Within harmonic transition-state theory on RPBE//rev-vdW-DF2, dissociation of adsorbed cyclo[C(CH(CH₂)(CH₃))CHCHC(CH₃)CHCH] into cyclo[C(C(CH₂)(CH₃))CHCHC(CH₃)CHCH]* and H* on Ru(101̄5) is found to have a log10 of the forward rate constant in s⁻¹ at 200 °C of 7.0, a log10 of the forward rate constant in s⁻¹ at 300 °C of 8.0, a log10 of the forward rate constant in s⁻¹ at 400 °C of 8.7 and a log₁₀(k_−1/s⁻¹), reverse step, per site with θ = 1 for each reacting adsorbate, T = 300 °C of 3.1.
Within rev-vdW-DF2//r²SCAN+rVV10, the reaction OH* + CF3COOH → O2CCF3* + H2O on amorphous SiO₂ surface bearing 4.1 OH groups per nm² (supercell area of 1.45 nm²) (remark: r2SCAN+rVV10 missed its lab check on barriers; one patch of a glass that a learned potential made; the slab has a lower form) is found to have an activation barrier from the adsorbed state of 1.10 eV and a transition-state level, with the zero of energy at the separated reactants of 0.17 eV.
Within ωB97M-V/SMD//B3LYP-D4 with no outer waters, [Pt(C₃H₂O₄)(H₂O)₂] in aqueous solution (square planar, singlet, ligand bound by 2 carboxyl O; ligand, in any protonation state: malonate) (remark: a structure keeps a stray imaginary mode) is found to have a Wiberg index of the platinum–carboxyl oxygen bond of 0.46, a smallest Pt–O(water) Wiberg bond index (WBI) of 0.31 and a max. WBI(Pt–OH2) of 0.32.
The reaction B-O + HF → B-F + H-O of one molecule with one B-O bond in borosilicate glass with four B to 15 Si (modelled as Si30B8O72) (at one 1.37 Å bond picked for a low transition state, with the attacked B bonded to 3 O, and the leaving O to 1 B and 1 Si at an angle of 124° to the bond, at the transition state) was studied in r²SCAN+rVV10 (remark: the glass is a bond-switching model), where its imaginary wavenumber ν̃‡ with the spectator glass atoms fixed equals 862 cm^-1, its distance between the attacked B and the leaving O equals 1.54 Å, its B(attacked)–F(molecule) distance equals 1.71 Å, its separation between the incoming molecule's F and the transferred H equals 1.15 Å and its r(leaving O···transferred H) equals 1.24 Å.
SiI₂OC(CH₃)(CHC(CH₃)(O))* → acac* + SiI₂* on the Si-terminated PtSi(011) surface (b < a < c) (acac: acetylacetonate) was studied in harmonic transition-state theory on RPBE//rev-vdW-DF2 (remark: a much lower path may exist), where its log10 of the forward rate constant in s⁻¹ at 200 °C equals -0.9, its log10 of the forward rate constant in s⁻¹ at 300 °C equals 1.7, its log10 of the forward rate constant in s⁻¹ at 400 °C equals 3.6 and its log₁₀(k_−1/s⁻¹), reverse step, per site with θ = 1 for each reacting adsorbate, T = 300 °C equals 3.6.
Within harmonic transition-state theory on optB88-vdW//rev-vdW-DF2, the reaction CHCHC* → C2H2* + C* on Ni/Si-terminated NiSi(010) (axes b < a < c) (remark: the same calculation in rev-vdW-DF2 missed its lab check on barriers; the barrier may be too low, as DFT didn't follow the whole path) is found to have a log10 of the forward rate constant in s⁻¹ at 200 °C of -0.8, a log10 of the forward rate constant in s⁻¹ at 300 °C of 1.7, a log10 of the forward rate constant in s⁻¹ at 400 °C of 3.4 and a log₁₀(k_−1/s⁻¹), reverse step, per site with θ = 1 for each reacting adsorbate, T = 300 °C of 5.3.
an isolated pair of neutral Mo and I atoms (lowest electronic state found, relative to the separate atoms) was studied in scalar-relativistic PBE0 (remark: not checked against measurements), where its interatomic potential at 0.35 Å equals 8570.4 eV, its interatomic potential at 0.4 Å equals 5895.5 eV, its interatomic potential at 0.45 Å equals 4244.6 eV, its interatomic potential at 0.5 Å equals 3159.6 eV, its interatomic potential at 0.6 Å equals 1816.7 eV and its interatomic potential at 0.7 Å equals 1052.7 eV.
a single Cu adatom on a 1-ML pseudomorphic W overlayer on Ta(110) was studied in transition-state theory on PBEsol with r²SCAN+rVV10's prefactor (remark: not checked against measurements; the added element's arrangement is assumed), where its per-path rate constant for hopping in the lowest-barrier direction at 25 °C equals 1.2e+06 s⁻¹, its per-path rate constant for hopping in the lowest-barrier direction at 100 °C equals 2.1e+07 s⁻¹, its per-path rate constant for hopping in the lowest-barrier direction at 250 °C equals 5.5e+08 s⁻¹ and its per-path rate constant for hopping in the lowest-barrier direction at 400 °C equals 3.3e+09 s⁻¹.
gaseous Zn(tmeda)(C4H7)2 (C4H7 has SMILES [CH-]=C(C)C) (from the crystal with space group P21/c, 4 formula units per primitive cell) was studied in rev-vdW-DF2, where its magnitude of the molecular dipole equals 4.58 D, its mean distance between bonded zinc and carbon atoms equals 1.960 Å and its mean distance between bonded zinc and nitrogen atoms equals 2.374 Å.
the gas-phase dissociative electron attachment e⁻ + GeMe(OMe)3 → GeMe(OMe)2 + OCH3⁻ was studied in PBE0-D3(BJ)//ωB97X-D3(BJ) (remark: not checked against measurements), where its thermochemical threshold at 0 K equals 2.34 eV.
Within ωB97X-D3(BJ), the reactant complex of the gas-phase reaction Si(CH3)3(OCH3) + Si(OH)3(Si(OH)3) → Si(CH3)3(Si(OH)3) + Si(OH)3(OCH3) (singlet; second reactant: a molecular model of an oxygen vacancy, which is an Si-Si bond; surface modeled: silica) is found to have a length of the Si–O bond that is cleaved in the reaction of 1.69 Å, a Mayer bond order (MBO) of the Si–O bond cleaved during the reaction of 0.90, a distance between the two Si atoms of the breaking bond of 2.33 Å, a Mayer index for the Si–Si bond that undergoes scission of 0.89, a Si–Si distance (bond formed in the reaction) of 4.39 Å and a Si–Si Mayer bond order (bond formed in the reaction) of 0.00.
Within ωB97M-V/C-PCM//B3LYP-D4 with no outer waters, the aqueous-phase ligand exchange [Pt(H₂O)₄]²⁺ + C₃H₃N₂⁻ → [Pt(C₃H₄N₂)(OH)(H₂O)₂]⁺ + H₂O (ligand, in any protonation state: imidazole) (remark: the same calculation in ωB97M-V/SMD missed its lab check) is found to have a log10 K_assoc at T = 25 °C of 42.4.